Simulation summary

compound & space group & case & method & remark & result \\
\hline
rhombohedral Rb3Sc3CrSe8 & R-3m, no. 166 & - & r2SCAN with spin–orbit coupling & - & Cr orbital moment for magnetization along the c axis -0.014 μ_B; orbital moment μ_L of Cr for spins parallel to the a axis 0.003 μ_B \\
cubic NbIr3(111) on a trigonal SiO2(10-10) substrate & - & - & r2SCAN+rVV10 & - & interface dipole barrier 0.42 eV \\
orthorhombic Hg2GeO4 & Fddd, no. 70 & antimony replacing germanium (Sb_Ge), host decomposition products as atomic reservoirs & r2SCAN+rVV10 with HSE06 band edges & - & defect formation energy of the +1 charge state for E_F at the valence band edge -0.41 eV; defect formation energy of the 0 charge state for E_F at the valence band edge 1.83 eV \\
B-Nb2O5 & C2/c, no. 15 & hafnium replacing niobium (Hf_Nb), optimal growth conditions for forming the defect & r2SCAN with HSE06 band edges & further charges may be stable & formation energy with the Fermi level at midgap 1.00 eV \\